Simulation summary

Compound & Symmetry & Case & Method & Remark & Result \\
\hline
O$_{4}$TaW & Cmmm & - & LDA & doubtful: it includes the strain energy of another functional's geometry & formation energy per atom -2.6 eV/atom \\
CsGeI$_{3}$ & Pm-3m & at the lattice parameters of CsSnI$_{3}$ & AM05 & - & B$_{0}$ 9 GPa \\
Fe$_{3}$MnNiPt$_{3}$ & P2/m & - & revTPSS & - & net magnetic moment μ 1.8 Bohr magnetons per atom \\
CdGeNa$_{2}$ & F-43m & - & LDA & - & atomic volume 20 Å³ per atom \\
CoMo$_{3}$ & P4/mmm & - & vdW-DF-C09 & - & formation energy per atom 0.2 eV/atom \\
Cl$_{2}$In$_{2}$P$_{2}$Zn & R3m & - & LDA & - & atomic volume 25 Å³ per atom \\
Ge$_{2}$PtSe$_{3}$ & Immm & - & SevenNet-l3i5 (machine-learned potential) & - & atomic volume 21 Å³ per atom \\
O$_{2}$PbSeTi & P4/mmm & - & HSE06 & doubtful: the step to a band edge, which was taken from another method's bands, may not hold here & calculated band gap 0.5 eV \\